crystal; space group; method; result; lab value
In2SnTe; I-42d, No. 122; r²SCAN+rVV10; "ρ 5.51 g/cm3; energy above the convex hull of competing phases 21 meV per atom; atomisation energy per atom 3.02 eV atom⁻¹"; -
Zr2AlC MAX phase; P63/mmc, No. 194; r2SCAN; "ρ 5.29 g/cm3; energy above the convex hull of competing phases 49 meV per atom; atomisation energy per atom 6.38 eV atom⁻¹; DOS at the Fermi level 0.29 per eV per atom"; density = 5.3 g/cm³ (theoretical density from lattice parameters)
Cu2CdO3; Pmmn; r2SCAN; "ρ 6.73 g/cm3; energy above the convex hull of competing phases 40 meV per atom; atomisation energy per atom 3.79 eV atom⁻¹"; -
ordered ZnTe0.125Se0.875; F-43m, No. 216; r2SCAN; "ρ 5.33 g/cm3; energy above the convex hull of competing phases 13 meV per atom; atomisation energy per atom 2.79 eV atom⁻¹"; -